{"compound": "Ta-Ir-Rh compound Ta3IrRh2", "space_group": "P4/mmm", "method": "HISS", "computed band-gap energy [eV]": 0.00}
{"compound": "AuSb3Se3", "space_group": "P21/m", "system": "substitutional Sn on the Sb site (Sn_Sb) (next to 2 Au and 3 Se), 1-in-12 replacement", "method": "r2SCAN", "energy of substitution [eV]": -0.29}
{"compound": "Ba-Mg-Au-Ga compound BaMgAuGa2", "space_group": "Imm2", "system": "(100) face, 4.5 Å slab", "method": "PBEsol", "E_surf [J m-2]": 0.79}
{"compound": "Sc-Pt-Zn-Ga compound ScPt2Zn2Ga2", "space_group": "R-3m", "system": "neutral Ga-on-Pt antisite (Ga_Pt), 28-atom simulation cell, with respect to the elemental phases", "method": "PBEsol", "E_form [eV]": 1.20}
{"compound": "Nb3WMo4", "space_group": "P4/mmm", "system": "Bi substituting for W, 1 in 4", "method": "r2SCAN", "density of electronic states g(E) within roughly 0.4 eV on either side of the Fermi level [states/eV per atom]": 0.657}
{"compound": "Al2Ga4S3Te3", "space_group": "Cm", "method": "rev-vdW-DF2", "electron effective mass m* [mₑ]": 0.27}
{"compound": "LaO2", "space_group": "Immm", "system": "(010) surface, 13.2 Å film", "method": "r2SCAN+rVV10", "computed band-gap energy [eV]": 3.53}
{"compound": "SSnTe", "space_group": "Imma", "method": "HSE06", "computed band-gap energy [eV]": 0.00}
{"compound": "χ-Co3W", "system": "substitutional vanadium on the Co site, 1-in-18 replacement", "method": "r2SCAN", "remark": "doubtful: it includes the strain energy of another functional's geometry", "energy of substitution [eV]": 0.24}
{"compound": "SSe2Sn2Te(110) slab", "space_group": "Imm2", "system": "10.9 Å slab", "method": "PBEsol", "computed band-gap energy [eV]": 0.00}
{"compound": "SrTiNiAs2", "space_group": "I-4m2", "method": "HSE06", "volume [Å³/atom]": 20.2}
{"compound": "strontium platinum copper arsenide SrPtCuAs2", "space_group": "P4/nmm", "system": "neutral vacancy on the Cu sublattice (V_Cu), 30-atom simulation cell, with respect to the elemental phases", "method": "r2SCAN", "E_form [eV]": 0.32}